DFT results

monoclinic HfO2, S-Cu pair (S_{O}–Cu_{i}), charge +2, spin 1/2, on the O site with 3 Hf at a mean 2.08 Å, about C1 symmetry, nucleus: O with 1 Cu at 1.91 Å and 3 Hf at 2.16 to 2.20 Å, 1.91 Å from the atom with the most spin
functional: r²SCAN on HSE06 geometries
quadrupole coupling eQVzz/h of ¹⁷O: -3.55 MHz
net spin on the atom (in its Voronoi cell): 0.120 electrons